Simulation summary

[HSE06 ΔSCF on r2SCAN+rVV10 geometries] hydroxylated monoclinic HfO2(-111), with 2.3 terminal OH and 2.3 bridging OH per nm², surface Hf atom (bonded to 6 O and H, and to C of the adsorbate; 1.5 Å below the adsorbate-free surface's top heavy atom; one of 2 alike) beside intact adsorbed AlMe3, coverage 0.76 per nm² (remark: its lab check passed, but had no case like this; less sure for a transition metal in a compound): core-level Hf 4f7/2 binding-energy shift (relative to the substrate's own line) = 0.03 eV